DFT results

When Zr in Cu at 300 °C and −0.8 GPa is calculated with our DFT code (LDA) (remark: positive pressure is hydrostatic tension), the binding energy of the vacancy–solute complex is 0.457 eV, the impurity relaxation volume is 11.5 Å³, the ν_0 is 4.95 THz and the common logarithm of the diffusion constant of the solute in cm²/sec is -17.08.

We ran our DFT code (LDA) on thallium in silver at +0.4 GPa and 550 °C (remark: positive pressure is hydrostatic tension) and found that its binding energy of the vacancy–solute complex is 0.200 eV, its exchange activation energy is 0.395 eV and its common logarithm of the diffusion constant of the solute in cm²/sec is -12.48.

We ran VASP (PBE) on Sn in Cu at 380 °C and −0.8 GPa (remark: positive pressure is hydrostatic tension) and found that its binding energy of the vacancy–solute complex is 0.403 eV, its exchange activation energy is 0.373 eV, its activation energy for solute diffusion is 1.55 eV and its common logarithm of the diffusion constant of the solute in cm²/sec is -14.02.

We ran PBEsol on solute Ag in host Al (T = 265 °C) and found that its binding energy of the vacancy–solute complex is 0.0801 eV and its ν_0 is 1.46 THz.

We ran our DFT code (LDA) on Tl in Cu at 100 °C and −0.8 GPa (remark: positive pressure is hydrostatic tension) and found that its binding energy of the vacancy–solute complex is 0.486 eV, its exchange activation energy is 0.318 eV, its impurity relaxation volume is 11.8 Å³ and its common logarithm of the diffusion constant of the solute in cm²/sec is -25.97.

We ran our DFT code (LDA) on antimony in silver at −0.8 GPa and 220 °C (remark: positive pressure is hydrostatic tension) and found that its binding energy of the vacancy–solute complex is 0.403 eV, its exchange activation energy is 0.549 eV, its impurity relaxation volume is 7.70 Å³ and its common logarithm of the diffusion constant of the solute in cm²/sec is -18.91.

We ran PBEsol on solute Sb in host Cu (T = 355 °C) and found that its binding energy of the vacancy–solute complex is 0.471 eV and its exchange activation energy is 0.455 eV.

We ran VASP (PBE) on zinc in silver at −1.5 GPa and 750 °C (remark: positive pressure is hydrostatic tension) and found that its binding energy of the vacancy–solute complex is 0.0188 eV, its impurity relaxation volume is -2.96 Å³, its ν_0 is 1.09 THz and its common logarithm of the diffusion constant of the solute in cm²/sec is -9.483.